rev-vdW-DF2 run on bare monoclinic HfO2 (-111) slab, band of the Mo-O stretch of O bonded to Hf and Mo (the higher in wavenumber of 2 such; one mode per cell) at the reacting site after the step MoO2Cl2 → MoO2Cl* + Cl*, cell covering 1.3 square nanometres (remark: not checked against measurements; the product may have lower forms) finished: IR band intensity per simulation cell (electric field along the surface normal) = 8.1 km/mol
PBEsol run on H-terminated Si0.5Ge0.5(100)-(2×1) (one H per dimer atom), band of the Ge-H stretch of GeH bonded to two Ge and Si (one mode per cell), cell covering 1.2 square nanometres (remark: not checked against measurements; one random arrangement of the alloy) finished: IR band intensity per simulation cell (electric field along the surface normal) = 10 km/mol
rev-vdW-DF2 run on amorphous SiO2 with 4.1 OH per nm², band of the antisymmetric C-H stretch of CH3 bonded to N (the 3rd highest in wavenumber of 3 such; 2 modes per cell) at the reacting site after the step O-H* + O-Hf(C5H5)(NMe2)2* → (O)2Hf(C5H5)(NMe2)* + HNMe2 (earlier: HfCp(NMe2)3 binds at O-H and loses NMe2 as HNMe2), 1.5 nm² cell (remark: not checked against measurements; one small patch, and a learned potential made the glass; the product may have lower forms) finished: IR band intensity per simulation cell (electric field along the surface normal) = 6.5 km/mol
r2SCAN+rVV10 run on diamond(111), with one H on each top C atom, band of the rock of CH3 bonded to Si (the lower in wavenumber of 2 such; 2 modes per cell) at the reacting site after the step C-H* + SiMe3(NMe2) → C-SiMe3* + HNMe2, 0.9 nm² cell (remark: not checked against measurements; the product may have lower forms) finished: IR band intensity per simulation cell (electric field along the surface normal) = 0.0 km/mol